Simulation summary

[LDA] GaScSb2S6 [Pm]: hole eff. mass (directional harmonic avg.) = 0.497 m₀
[HSE06] NiZnScMg [F-43m]: V/N = 16.3 Å³ per atom